Crystal & Space group & Case & Theory & Remark & Result \\
\hline
PtPdV6SiGe3 & Pm & - & HSE06 & - & mean density of states in a window of roughly ±0.4 eV centred on E$_{F}$ 0.441 states/eV per atom \\
VPd$_{12}$ & Im$\bar{3}$ & zinc replacing palladium, sublattice concentration 1/24 & r2SCAN+SOC & - & mean density of states in a window of roughly ±0.4 eV centred on E$_{F}$ 1.056 states/eV per atom \\
ZrV$_{2}$Ga$_{4}$ & I4/mmm & tantalum replacing zirconium, sublattice concentration 1/4 & rev-vdW-DF2 & - & mean density of states in a window of roughly ±0.4 eV centred on E$_{F}$ 0.503 states/eV per atom \\
Fe$_{5}$B$_{2}$Si & I4/mcm & silver replacing silicon, sublattice concentration 1/4 & PBEsol & doubtful: it relaxed to a cell whose proportions differ from the given one's by over 8% & mean density of states in a window of roughly ±0.4 eV centred on E$_{F}$ 0.859 states/eV per atom; DOS spin polarization near E$_{F}$ -39.45 %; net spin magnetization integrated over the cell 33.33 μB; maximum local spin moment 1.980 μB \\
MnPt$_{2}$Zn$_{8}$ & Immm & - & PBEsol & not the ground state & mean density of states in a window of roughly ±0.4 eV centred on E$_{F}$ 0.391 states/eV per atom; DOS spin polarization near E$_{F}$ -21.07 %; maximum local spin moment 2.936 μB \\
Mg4Ru2IrAu & C2/m & - & SCAN & doubtful: the average over energy may be far from the value at the Fermi level itself, and can even change the other way & mean density of states in a window of roughly ±0.4 eV centred on E$_{F}$ 0.933 states/eV per atom \\
MgPtAl$_{5}$ & P4/mmm & lead replacing aluminum (11-fold site), sublattice concentration 1/20 & r2SCAN+SOC & - & mean density of states in a window of roughly ±0.4 eV centred on E$_{F}$ 0.309 states/eV per atom \\
La$_{2}$ZnGa$_{2}$ & C2/m & neutral gallium interstitial, cell size N$_{atoms}$ = 30 & HSE06 & - & mean density of states in a window of roughly ±0.4 eV centred on E$_{F}$ 0.467 states/eV per atom \\